Simulation summary

hafnia, (100)-oriented film, ca. 9 Å thick, outermost hafnium exchanged for titanium | PBEsol | electron affinity (EA): 4.3 eV
(010) Ge₂N₂O surface (space group No. 36), thickness t = 8.8 Å | PBE | electron affinity (EA): 4.9 eV
WMoS₄ (space group No. 6), 2D sheet, 1 monolayer | LDA | electron affinity (EA): 4.2 eV
GeBiScTe₄, neutral V_{Sc} defect in a sheet, calculated in a cell of 28 atoms | WC (remark: doubtful: the cell, or its vacuum, may be too small for this result) | electron affinity (EA): 5.3 eV
(010) orthorhombic lithium indium selenide surface, thickness t = 4.3 Å | r2SCAN+rVV10 | electron affinity (EA): 3.9 eV
(0001) β-germanium(IV) nitride surface, thickness t = 6.2 Å | PBE+D3 | electron affinity (EA): 5.0 eV
ilmenite-type LiNbO3 (space group R-3), (10-11) surface, 17.3 Å film | PBE | electron affinity (EA): 3.7 eV; vs measured: LiNbO3 (R3c): electron affinity = 1.5 eV
(112̄0) In₂CS surface (space group No. 160), thickness t = 11.5 Å | LDA | electron affinity (EA): 4.8 eV
BaZn2P2 (space group I4/mmm), (101) surface, 11.4 Å film | PBEsol | electron affinity (EA): 4.2 eV
MgZnO2 (space group P3m1), (11-20) surface, 6.5 Å film | r2SCAN+rVV10 | electron affinity (EA): 3.2 eV
Zn5S2Se3 (space group I-4m2), (100) surface, 4.0 Å film | PBE+D4 | electron affinity (EA): 3.2 eV
(112̄0) wurtzite aluminium phosphide surface (space group No. 186), thickness t = 15.5 Å | LDA | electron affinity (EA): 4.0 eV